{"compound": "glassy InGaZnO4", "system": "O atom (bonded to 3 In; 3.67 Å from the defect) at interstitial H (charge +1; as a hydroxyl; nearest metals In at 2.3 Å, Ga at 2.4 Å, In at 2.5 Å, Ga at 2.6 Å and Ga at 2.9 Å)", "method": "HSE06 on r2SCAN geometries", "remark": "such values missed their lab check; a learned potential made the glass", "NQCC C_Q for ¹⁷O [MHz]": 5.20}
{"compound": "bare Pt(111)", "system": "HfCl4 adsorbed on a full inhibitor layer of butanethiol (bound by BuSH → C4H9S* + ½ H2; 5.4 per nm²), less one molecule per cell,, 1.67 nm² cell", "method": "r2SCAN+rVV10", "d(Hf_mol···H_inh), shortest [angstrom]": 2.87, "height of the precursor Hf atom above the topmost heavy atom of the undisturbed layer [angstrom]": 2.2, "net QTAIM (Bader) charge of the adsorbed species [e]": 0.01}